| Crystal | Space group | Case | Functional | Remark | Result |
|---|---|---|---|---|---|
| cyclo[C(CF3)CHC(CF3)OSiO]* → SiOC(CF3)(CHC(CF3)(O))* on Ir(111) | - | - | harmonic transition-state theory on r2SCAN+rVV10//rev-vdW-DF2 | the same calculation in rev-vdW-DF2 missed its lab check on barriers | log10 of the forward rate constant in s⁻¹ at 200 °C 7.4; log10 of the forward rate constant in s⁻¹ at 300 °C 8.3; log10 of the forward rate constant in s⁻¹ at 400 °C 8.9; log10 kb(300 °C) in s⁻¹, backward reaction 9.6 |
| Al,V-codoped polar orthorhombic Hf0.5Zr0.5O2 (Pca2₁) with 9.38% Al and 9.38% V on the cation sites | - | unstressed, one Hf13Zr13Al3V3O64 special quasi-random structure, single-domain, long axis labelled 1, positive 3 along the polarization relative to the fluorite parent phase | PBEsol | not checked against measurements; functionals disagree widely | 33 component of the piezoelectric strain tensor d 1.3 pm/V; d33,f (clamped film, along c) -1.18 pm/V |
| alpha-GeSe | Pnma | Pd on Ge's site, with the pure elements as reservoirs | rev-vdW-DF2 with HSE06 band edges | not checked against measurements | E_form (EF at midgap) 0.78 eV; most stable charge state with the Fermi level at midgap -2 e |
| zircon (ZrSiO4) | - | Al–vacancy defect pair (Al_Si–V_O), charge +2, spin 1/2, about C1 symmetry, nucleus: O with 1 Si at 1.62 Å and 2 Zr at 2.18 to 2.28 Å, 2.45 Å from the atom with the most spin | r2SCAN on HSE06 geometries | in a test radical the isotropic part was over 25% off the all-electron value | ¹⁷O Fermi contact term -5.97 MHz; anisotropic part b of the ¹⁷O hyperfine interaction (A∥ = a_iso + 2b) -3.13 MHz |
| pristine MgO(100) | - | band of the Mg-N stretch of N bonded to two C and Mg (mixed with the skeletal bend at N bonded to two C and Mg; motion of the slab's own bonds; one mode per cell) at the reacting site after the step SiMe3(NMe2) → SiMe3* + NMe2*, 1.4 nm² surface cell | rev-vdW-DF2 | such values missed their lab check in r2SCAN+rVV10; the product may have lower forms; less sure, as it couples to atoms that were held | wave number (harmonic) 424 cm⁻¹ |
| hexagonal La2O3 | P-3m1, no. 164 | substitutional Cr on the La site, net magnetization 1 μB (q = +2), 2 μB (q = +1) | r2SCAN | such energies were too low in their lab check | vertical emission energy for radiative electron capture at charge state +2 2.07 eV; vertical optical transition energy for electron ionization at q = +1 4.21 eV |
| bond cleavage in CH3CH2OH* to yield CH3CHOH* and H* on Rh(111) with an acetylacetonate adlayer of 1.9 ligands nm⁻² | - | 1.57 nm² cell, acac: acetylacetonate | harmonic transition-state theory on rev-vdW-DF2 | this method missed its lab check on clean surfaces' barriers | log10 of the forward rate constant in s⁻¹ at 200 °C 5.3; log10 of the forward rate constant in s⁻¹ at 300 °C 6.6; log10 of the forward rate constant in s⁻¹ at 400 °C 7.5; log10 of the backward rate constant in site⁻¹ s⁻¹ at 300 °C and unit coverages 8.1 |
| hexagonal Os | P63/mmc, no. 194 | vacancy-assisted Sc migration, substituting for Os, as a complex with a vacant Os site | optB86b-vdW on r2SCAN geometries | not checked against measurements | migration barrier within the (001) plane 3.01 eV; upper-bound activation energy for migration in three dimensions 3.10 eV; peak energy of the highest impurity–vacancy exchange step, measured from the most strongly bound impurity–vacancy pair 1.11 eV; binding energy of the solute–vacancy pair (positive values mean binding) 0.34 eV |
| otherwise hydrogen-terminated Ge(110) surface | - | band of the Si-H stretch of SiH bonded to Ge (mixed with the Ge-H stretch of GeH bonded to three Ge; one mode per cell) at the reacting site after the step SiH3* → SiH* + H2(g) (at two bonded surface atoms (Ge-SiH3 and Ge-H)), 1.4 nm² surface cell | rev-vdW-DF2 | not checked against measurements; the product may have lower forms | infrared intensity per cell for polarization perpendicular to the surface 0.2 km/mol |
| SrTiO3-based perovskite alloy with 2 Ba on the Sr sublattice and 2 Zr on the Ti sublattice per 8 formula units | - | one SQS realization, cell and ions fully relaxed at 0 GPa, Cc, axes apc ≤ bpc ≤ cpc | LDA | the same calculation in PBEsol on the r2SCAN+rVV10 structure missed its lab check | a-axis high-frequency permittivity ε∞ 5.72; relative permittivity at optical frequencies for E ∥ b 5.72; high-frequency dielectric constant along c 5.52 |
| oxygen vacancy close to the interface between amorphous Al2O3 and (-201) β-Ga2O3 | - | a-Al2O3 side of interface 1, d = 1.4 Å | r2SCAN | one site in one model; a lower structure may be missing; the same calculation in HSE06 missed its lab check | (+2/0) CTL referenced to the VBM of β-Ga2O3 2.95 eV |
| unsupported (-111) nanosheet comprising 5 cationic layers of m-HfO2 (P21/c) | - | after adsorption of 1 HF per 44 Å² on each of the two surfaces | r2SCAN+rVV10 | not checked against measurements | average Bader charge per cation in cation layer 1 from each surface, both sides averaged 2.65 e; average Bader charge per cation in cation layer 2 from each surface, both sides averaged 2.66 e; average Bader charge per cation in cation layer 3 from each surface, both sides averaged 2.65 e |
| SiH2I2 adsorbed on bare β-Si3N4(0001) | - | coverage 0.67 per nm², intact | r2SCAN+rVV10 | the surface is metastable, as it has a lower form; at best metastable, as a reacted form is lower in r2SCAN+rVV10 | Q_Bader(adsorbate), net 0.21 e; adsorbate-induced shift of the vacuum level -1.10 eV |
| HfOF2 (amorphous) | - | reaction Hf* + 4 F* + 4 HNMe2(g) → Hf vacancy + Hf(NMe2)4(g) + 4 HF(g) at a top Hf atom (originally bonded to 6 F), 1.39 nm² supercell | r2SCAN+rVV10 | this method missed its lab check on which materials etch; one site of one small amorphous model | overall reaction energy, normalized per atom removed 7.73 eV |
| freestanding GaN thin film with (0001) orientation and 7 cation layers derived from the wurtzite structure (P63mc) | - | 2 × 2, OH⁻ and H⁺ adsorbed on the positive and negative faces respectively, 3 of each per cell, 1 Y for Ga per 35 Å² cell in the outermost cation layer on the negative side | LDA on r2SCAN+rVV10 geometries | not checked against measurements | solution energy (taking up rock-salt YN and giving off wurtzite GaN) 1.817 eV per Y |
| shorted metal-insulator-metal capacitor with NiAl(110) electrodes and a wurtzite AlN(0001) dielectric | - | 8 cation planes thick, CsCl-type NiAl strained to fit the film, abrupt single-domain model, polarized from bottom to top, with one N moved from the film's outermost layer into the electrode at the bottom interface, one per 42 Å², neutral cell | r2SCAN+rVV10 | not checked against measurements; the electrode is strained by up to 6.0%; an electrode reconstructed | relaxed vacancy–Ni nearest-neighbor distance 2.71 Å; relaxed vacancy–N nearest-neighbor distance 2.89 Å; relaxed vacancy–Al nearest-neighbor distance 1.78 Å; relaxed distance from the displaced N to its nearest Ni neighbor 1.86 Å; relaxed distance from the displaced N to its nearest Al neighbor 1.88 Å |
| attack of aqueous F⁻ that breaks the Si–Si bond of the SiGe cluster model SiF3-Si(SiH3)2GeH3 | - | 3 additional explicit water molecules, 1 M etchant, associative pathway, not the lowest path found | ωB97M-V/C-PCM//B3LYP-D4 | this method missed its lab check; rough, as a constrained structure stands in for a saddle | Gibbs free energy barrier at 25 °C (largest rise from the reactants or any preceding minimum) 44.8 kJ/mol |
| Si4O5N2 on Si(001) | - | O atom (bonded to 2 Si at 1.61 to 1.64 Å with an angle of 152°; 3.4 Å from the defect's centre; 0.6 Å into the amorphous Si4O5N2 from the interface) at an O vacancy with added H (charge +1; 0.1 Å into the Si from the interface) in a stack | HSE06 ΔSCF | atoms' shifts narrowly missed their lab check; one small model of the interface | O 1s core-level shift relative to the same atom in the defect-free structure 0.73 eV |
| Ni(iPr-amd)2 adsorbed on Al/Ni-terminated NiAl(110) precovered with 8.5 H per nm² | - | 1.64 nm² cell, iPr-amd: N,N'-diisopropylacetamidinate | rev-vdW-DF2 | - | adsorbate net charge from Bader charge analysis -0.98 e; ΔΦ (after minus before adsorption) -1.06 eV |
| diamond cubic Si | Fd-3m | Au on Si's site next to Sn on Si's site, charge 0, spin 1/2, about Cs symmetry, nucleus: Si with 3 Si at 2.32 to 2.37 Å and 1 Au at 2.40 Å, with the most spin, mean of 2 alike | PBEsol on HSE06 geometries | the isotropic part lacks core polarization | isotropic ²⁹Si hyperfine parameter A_iso -63.3 MHz; anisotropic ²⁹Si hyperfine constant b (A∥ = a + 2b) -17.9 MHz |
| Co | P63/mmc | Au on Co's site at the basal ⟨a⟩ edge dislocation, Burgers vector 1/3⟨11-20⟩, line along ⟨1-100⟩, glide plane (0001), one defect per 8.7 Å of line | RPBE | - | dNN(Au) in the bulk 2.58 Å; Lowdin charge of Au, bulk 0.33 e; Hirshfeld-projected atomic moment of gold at a bulk site, away from the dislocation 0.10 μB |
| h-BN | P63/mmc | B on N's site next to N on B's site, at the measured lattice, charge -1, spin 1/2, about C1 symmetry, nucleus: B with 2 N at 1.38 to 1.47 Å and 1 B at 1.60 Å, 1.6 Å from the atom with the most spin | DD-PBE0 on HSE06 geometries | this charge is never the stable one | isotropic ¹¹B hyperfine coupling constant -5.05 MHz; dipolar hyperfine coupling T of ¹¹B (A∥ = a_iso + 2T) 16.6 MHz; nuclear quadrupole coupling constant of ¹¹B 2.71 MHz; Voronoi spin population of the atom 0.259 electrons |
| gaseous SnF2I | - | name: difluoroiodotin | G0W0@ωB97X-D3(BJ)//ωB97X-D3(BJ) | not checked against measurements | vertical ionization energy from occupied level 13 (counted from the HOMO, degenerate levels as one) 22.0 eV; vertical ionization energy from occupied level 14 (counted from the HOMO, degenerate levels as one) 35.4 eV |
| interstitial H atom near the interface of In0.5Ga0.5As strained in-plane to InP(001) | - | 8.9 Å from interface 1 on the In0.5Ga0.5As side, binds 1 As when charged +1 and 1 Ga when charged -1 | HSE06 | one site in one model; one charge is only metastable; this method missed its lab check; includes rebonding | offset ΔQ of the potential energy minima in the configuration coordinate diagram, +1/-1 11.8 amu^½ Å |
| polar orthorhombic (Pca21) Hf0.5Zr0.5O2 with Sc on 3.12% of the cation sites and P on 3.12% of the cation sites | - | stress-free, one quasi-random Hf15Zr15ScPO64 cell, uniform polarization reversal with oxygen crossing the cation planes, through Pbcm | HSE06 on r2SCAN+rVV10 geometries | not checked against measurements | ferroelectric switching barrier 184.2 meV per formula unit |
| a-InZnO (In:Zn = 1:1) | - | O atom (neighbours Zn at 1.89 Å (which has 4 O), Zn at 1.96 Å (4 O), In at 2.11 Å (5 O)), defect-free, melt-quenched sample 7, broadened by 1 eV, energy scale aligned to the experimental peak of ZnO | r2SCAN with a full core hole | not checked against measurements; a learned potential made the glass | oxygen K-edge photoabsorption cross section at peak 1 of 4 0.86 Mb; maximum cross-section σ_max of O K-edge absorption peak 2 of 4 0.70 Mb; peak absorption cross section σ_peak at the oxygen K edge (3rd peak out of 4) 0.45 Mb; O K-edge XAS peak cross-section (peak 4 of 4) 0.42 Mb |
| a-GaZnO (Ga:Zn = 1:2) | - | Zn atom (with a share of the trapped electrons; neighbours O at 1.99, 2.02 and 2.03 Å; nearest metal Zn at 2.61 Å; 1.51 Å from the defect) at an O vacancy (charge 0; the missing O was bonded to 4 Zn; nearest metals Zn at 1.5 Å, Zn at 1.6 Å, Zn at 1.9 Å, Zn at 2.2 Å and Zn at 3.1 Å) | LAK ΔSCF on r2SCAN geometries | not checked against measurements; a learned potential made the glass | Zn 2p XPS binding energy shift vs. the mean over Zn atoms in the defect-free film 0.17 eV |
| O interstitial in amorphous Ga2O3 | - | averaged over sites | HISS + transition-state theory with r2SCAN prefactors | a learned potential made the glass; not checked against measurements; a lower hop is often missed | log₁₀ of the minimum-barrier hop rate (per s) of the spare O²⁻ ion, charge -2, at 100 °C -1.6; log₁₀ of the minimum-barrier hop rate (per s) of the spare O²⁻ ion, charge -2, at 250 °C 2.7; log₁₀ of the minimum-barrier hop rate (per s) of the spare O²⁻ ion, charge -2, at 400 °C 5.0 |
| bare Ni(111) surface | - | ordered monolayer of the sulfonic acid C8H18O3S (R-SO3H → RSO3* + ½ H2, R = octyl), surface density 4.81 molecules per nm², 1 in each cell | BEEF-vdW on rev-vdW-DF2 geometries | not checked against measurements; uncertain by about 0.2 μB | adsorbate-induced shift in the spin moment of the FM slab 0.2 μB per molecule |
| cubic Ta | Im-3m, no. 229 | In randomly substituted for Ta, 3.0 defects per 100 lattice sites | PBEsol | - | minimum In–In nearest-neighbor distance 2.98 Å; minimum In–Ta nearest-neighbor distance 2.88 Å; minimum Ta–Ta nearest-neighbor distance 2.73 Å |
| clean Ru(0001) surface | - | band of the Si-Cl stretch of Cl bonded to Si (mixed with the symmetric Ru-Si stretch of Si bonded to Cl and three Ru; one mode per cell) at the reacting site before the step SiH2Cl* → SiH2* + Cl* (earlier: SiH2Cl2 dissociates at its bond to Cl), 1.0 nm² surface cell | PBEsol | such values missed their lab check in r2SCAN+rVV10; two H had left the Si atom beforehand, which the equation doesn't show | wave number (harmonic) 619 cm⁻¹ |
| substitutional W at a top-layer Si site of the Si/Ti-terminated Ti5Si3(0001) surface | - | - | r2SCAN+rVV10 on rescaled rev-vdW-DF2 geometries | the same calculation in rev-vdW-DF2 missed its lab check on pure metals; the slab may have a lower magnetic state | W_Si defect formation energy with chemical potentials from solid W and solid Si 3.40 eV |